First-principles data

Zr2Fe3Al [P63/mmc, #194] by r2SCAN meta-GGA → surface energy of the lowest termination of the easiest face 1.52 J/m², work function of the lowest termination of the easiest face 4.45 eV
Sc3SiSe2(010) surface [Immm, #71] by r2SCAN meta-GGA → adsorption energy of whole H2 in r2SCAN -0.19 eV